First-principles data

RPBE ΔSCF on r2SCAN+rVV10 geometries run on bare cubic TaN(100), distorted, surface Ta atom (bonded to 5 N, and to 2 F and W of the adsorbate; level with the adsorbate-free surface's top heavy atom) beside intact adsorbed WF6, coverage 0.65 per nm² (remark: its lab check passed, but had no case like this; the thin slab distorts; the surface is metastable, as it has a lower form; a lower magnetic state wasn't used; the slab is probably too thin, so it may be 0.4 eV off; its calibration, in a metal, may not carry over; a bond of the surface opens) finished: Ta 4f7/2 binding energy (referenced to the Fermi level, calibrated to one measured line) = 23.95 eV